DFT results

When tetragonal BaGeAs<sub>2</sub>(1 1 0) (I-42d) (film 13.2 angstroms in thickness) is calculated with HSE06, the average nearest-neighbor distance is 2.606 Å, the distance between the top and bottom atomic planes of the slab is 11.82 Å and the smallest interatomic separation is 2.276 Å.